DFT results

Compound  Space group  Case  Method  Result
Na₂O  Pn-3m  -  PBE+U  min. optical phonon freq. at Γ (imag. as negative) 18.46 cm⁻¹
LuSc₂N₃  Immm  -  WC  min. optical phonon freq. at Γ (imag. as negative) 173.4 cm⁻¹
Al₃InP₄  P-43m  +0.5% [001] uniaxial strain  GGA-PBEsol  min. optical phonon freq. at Γ (imag. as negative) 91.44 cm⁻¹
Li₁₂ReMoN₈  P-4m2  -  PET-OMat-S (machine-learned potential)  min. optical phonon freq. at Γ (imag. as negative) 144.2 cm⁻¹
AuGaTe2  R3m  -  PET-OMat-S (machine-learned potential)  min. optical phonon freq. at Γ (imag. as negative) 29.73 cm⁻¹
Al2NbSbO8  Cm  -  MACE-MPA-0 (machine-learned potential)  min. optical phonon freq. at Γ (imag. as negative) 109.8 cm⁻¹
wurtzite AlN  P6₃mc  +0.8% [0001] uniaxial strain  GGA-PBE  min. optical phonon freq. at Γ (imag. as negative) 233.2 cm⁻¹
WSSe  -  sheet  PET-OMAD-S (machine-learned potential)  min. optical phonon freq. at Γ (imag. as negative) 195.5 cm⁻¹
Na₂Al₂SSe₃  P3m1  -  PET-OMAD-S+D3(BJ) (machine-learned potential)  min. optical phonon freq. at Γ (imag. as negative) -63.51 cm⁻¹
Al2PSb  R3m  +1% biaxial strain in the (0001) plane  GGA-PBE  min. optical phonon freq. at Γ (imag. as negative) 75.47 cm⁻¹
ScInAlN₃  I4mm  -  GGA-PBEsol  min. optical phonon freq. at Γ (imag. as negative) -93.97 cm⁻¹
orthorhombic MgGeN₂  Pna2₁  -  GGA-PBE  min. optical phonon freq. at Γ (imag. as negative) 158.8 cm⁻¹; mean clamped-ion dielectric constant 5.032; static refractive index n(0) averaged over directions 2.243